Computed values

With DFT (PBEsol), we obtain for Ba2CaAl (space group P4/mmm) (on the lattice of Sr2CaAl) (remark: doubtful) an average vF of 2.920 10⁵ m/s.
Calculations on BeCdSe2 (space group I-42d) with DFT (r2SCAN) yield a hole effective mass mh* harmonically averaged over directions of 0.410 m_e.
With HLE17, we obtain for PbSnSi2S6 (space group P312) a hole effective mass mh* harmonically averaged over directions of 1.810 m_e.
Calculations on GeSbTe3 (space group P21/m) (external pressure of 1 GPa) with r²SCAN+rVV10 (remark: without LO-TO splitting) yield a top zone-centre optical mode of 191 cm-1.
With DFT (PBEsol), we obtain for Zn4BiTeSBr (space group I-4m2) an E_f of -0.2 eV/atom.
With DFT (r2SCAN), we obtain for VNb7 (space group I4/mmm) a theoretical band gap of 0.0 eV.
Calculations on Hf2PdN (space group R-3m) with PET-OMat-S (machine-learned potential) yield a K0 of 171 GPa.
Calculations on Ti3TeSe5 (space group P31m) with r²SCAN+D3(BJ) yield an average volume per atom of 23 Å3/atom.
With AM05, we obtain for AgAl5 (space group P1) (remark: doubtful) a DOS within ~0.2 eV of EF of 0.371 states/eV per atom.
With DFT-LDA, we obtain for Mg6SeTe5 (space group R3) an E_f of -0.9 eV/atom.
With PET-MAD-S 1.6 (machine-learned potential), we obtain for ZnPdSr2N (space group P4/mmm) a K0 of 62 GPa.
Calculations on NiCuP (space group F-43m) with DFT (PBEsol) (remark: without LO-TO splitting) yield a top zone-centre optical mode of 337 cm-1.
Calculations on Ga3CoY2 (space group Cm) (lattice parameters set to Y2CoSn3 values) with r²SCAN+rVV10 yield a theoretical band gap of 0.0 eV.
Calculations on NbTaHfC2 (space group Imm2) (biaxially strained by -1% in the (001) plane) with r²SCAN+SOC yield a theoretical band gap of 0.0 eV.
With WC, we obtain for Pb2CsF5 (space group I4/mmm) (under uniaxial strain of +0.8% in the [100] direction) an average volume per atom of 19 Å3/atom.
Calculations on MgLa2O2 (space group I4/mmm) with DFT (PBEsol) yield a DOS within ~0.2 eV of EF of 0.795 states/eV per atom, a G_VRH of 22.37 GPa, a Young's modulus (Voigt–Reuss–Hill average) of 57.11 GPa, a c11 of 100.5 GPa, a c12 of 32.48 GPa and a c13 of 32.69 GPa.
With hybrid DFT (HSE06), we obtain for Ga3In2P4Sb (space group R3m) an E_f of -0.3 eV/atom.
Calculations on Sn2Ru2ZrHf (space group P-4m2) with SCAN+rVV10 yield a theoretical band gap of 0.0 eV.
With DFT-LDA, we obtain for ZnGe2O5 (space group C2/c) (remark: doubtful: it includes the strain energy of another functional's geometry) an E_f of -1.9 eV/atom.
Calculations on La4CS2 (space group Cmmm) with DFT (r2SCAN) yield an E_f of -1.5 eV/atom.
Calculations on In4P3N (space group P-43m) with PET-OMat-S (machine-learned potential) yield an average volume per atom of 24 Å3/atom.
Calculations on Ga3AlTe4 (space group Pm-3m) with DFT-LDA yield a K0 of 60 GPa.
Calculations on Bi3AgS6 (space group P-1) (under uniaxial strain of +1.6% in the [010] direction) with DFT (r2SCAN) yield a wavenumber of the lowest-lying optical phonon at the Brillouin zone centre (negative if imaginary) of 29.59 cm-1.
With DFT (PBEsol), we obtain for GeSi5 (space group Imm2) (under uniaxial strain of -1.5% in the [010] direction) (remark: without LO-TO splitting) a top zone-centre optical mode of 506 cm-1.
With LMBJ, we obtain for Cs2RbTeH (space group P4/mmm) an electron effective mass m* of 0.51 m_e.
With DFT (r2SCAN), we obtain for Ag2H6N2IBr (space group Pm) a mean electronic dielectric constant ε∞ of 3.606 and an orientationally averaged refractive index in the long-wavelength limit of 1.899.
With DFT (PBEsol), we obtain for SnCu2S3 (space group Imm2) (external pressure of 3 GPa) (remark: without LO-TO splitting) a top zone-centre optical mode of 358 cm-1.
With DFT (r2SCAN), we obtain for YRhInAl4 (space group P4/mmm) an E_f of -0.7 eV/atom.
With hybrid DFT (HSE06), we obtain for CoCN2 (space group P63/mmc) (biaxially strained by -1% in the (0001) plane) (remark: without LO-TO splitting) a top zone-centre optical mode of 2049 cm-1.
With GW (G₀W₀@r²SCAN), we obtain for InMnAgS3 (space group P1) (biaxially strained by -1% in the (001) plane) a theoretical band gap of 1.6 eV.
With r²SCAN+SOC, we obtain for AgY2C (space group R-3m) a DOS within ~0.2 eV of EF of 0.869 states/eV per atom and an average vF of 3.071 10⁵ m/s.
With hybrid DFT (HSE06), we obtain for Al4ZrHf (space group F-43m) a DOS within ~0.2 eV of EF of 0.232 states/eV per atom, a G_VRH of 102.8 GPa, a Young's modulus (Voigt–Reuss–Hill average) of 241.3 GPa, a c11 of 270.8 GPa, a c12 of 49.39 GPa and a c44 of 97.90 GPa.